Simulation summary

* tetragonal rutile stannic oxide, substitutional Se on the O site, charge q = 0, with off-site relaxation of Se, n_def = 1×10²⁰ cm⁻³: PBEsol (partly with r2SCAN force constants) + T-matrix and Boltzmann transport (remark: the same calculation in r2SCAN missed its lab check) average phonon-defect relaxation rate 1/τ at 1.5 THz, force-constant change only 1.8 ns⁻¹, average phonon-defect relaxation rate 1/τ at 2 THz, force-constant change only 9.3 ns⁻¹, average phonon-defect relaxation rate 1/τ at 3 THz, force-constant change only 73 ns⁻¹, average phonon-defect relaxation rate 1/τ at 4 THz, force-constant change only 68 ns⁻¹, average phonon-defect relaxation rate 1/τ at 6 THz, force-constant change only 89 ns⁻¹, average phonon-defect relaxation rate 1/τ at 8 THz, force-constant change only 120 ns⁻¹
* 4H-silicon carbide, Cr interstitial, 4H, charge state +1, 1 unpaired electron(s), free-carrier–phonon scattering omitted, defect density 1e20 cm⁻³: r2SCAN + T-matrix and Boltzmann transport (remark: this method missed its lab check on dopants that give free carriers; the defect's scattering is probably a little low; leaves out scattering by the defect's spin or reorientation) average phonon-defect relaxation rate 1/τ at 2 THz, force-constant change only 0.040 ns⁻¹, average phonon-defect relaxation rate 1/τ at 3 THz, force-constant change only 0.22 ns⁻¹, average phonon-defect relaxation rate 1/τ at 4 THz, force-constant change only 0.80 ns⁻¹, average phonon-defect relaxation rate 1/τ at 6 THz, force-constant change only 5.9 ns⁻¹, average phonon-defect relaxation rate 1/τ at 8 THz, force-constant change only 66 ns⁻¹, average phonon-defect relaxation rate 1/τ at 12 THz, force-constant change only 110 ns⁻¹
* ZnInGaO4 in R3m, Ir on In's site, ordered model, neutral, 1e20 defects/cm³: HSE06 (partly with r2SCAN force constants) + T-matrix and Boltzmann transport (remark: the same calculation in r2SCAN missed its lab check; the real, disordered material conducts heat much less well) average phonon-defect relaxation rate 1/τ at 0.5 THz, force-constant change only 0.0039 ns⁻¹, average phonon-defect relaxation rate 1/τ at 1 THz, force-constant change only 0.057 ns⁻¹, average phonon-defect relaxation rate 1/τ at 1.5 THz, force-constant change only 0.28 ns⁻¹, average phonon-defect relaxation rate 1/τ at 2 THz, force-constant change only 0.88 ns⁻¹, average phonon-defect relaxation rate 1/τ at 3 THz, force-constant change only 32 ns⁻¹, average phonon-defect relaxation rate 1/τ at 4 THz, force-constant change only 27 ns⁻¹
* cubic boron arsenide, Co interstitial, charge state +1, 2 unpaired electrons, free-carrier scattering neglected, defect concentration 1 × 10²⁰ cm⁻³: r2SCAN + T-matrix and Boltzmann transport (remark: this method missed its lab check on dopants that give free carriers; leaves out scattering by the defect's spin or reorientation) average phonon-defect relaxation rate 1/τ at 1.5 THz, force-constant change only 0.061 ns⁻¹, average phonon-defect relaxation rate 1/τ at 2 THz, force-constant change only 0.22 ns⁻¹, average phonon-defect relaxation rate 1/τ at 3 THz, force-constant change only 1.7 ns⁻¹, average phonon-defect relaxation rate 1/τ at 4 THz, force-constant change only 17 ns⁻¹, average phonon-defect relaxation rate 1/τ at 6 THz, force-constant change only 74 ns⁻¹, average phonon-defect relaxation rate 1/τ at 8 THz, force-constant change only 68 ns⁻¹
* C (carbon) in Fd-3m, cubic, W at a substitutional site, q = +2, W relaxed off-site, no electron–phonon scattering, defect density 1e20 cm⁻³: r2SCAN + T-matrix and Boltzmann transport (remark: this method missed its lab check on dopants that give free carriers) average phonon-defect relaxation rate 1/τ at 4 THz, force-constant change only 0.42 ns⁻¹, average phonon-defect relaxation rate 1/τ at 6 THz, force-constant change only 2.2 ns⁻¹, average phonon-defect relaxation rate 1/τ at 8 THz, force-constant change only 7.5 ns⁻¹, average phonon-defect relaxation rate 1/τ at 12 THz, force-constant change only 55 ns⁻¹, average phonon-defect relaxation rate 1/τ at 16 THz, force-constant change only 200 ns⁻¹, average phonon-defect relaxation rate 1/τ at 24 THz, force-constant change only 170 ns⁻¹